Computed values

MgBePb2P4 [#82] was studied in DFT (PBEsol), where its ΔEf equals -0.03 eV atom⁻¹.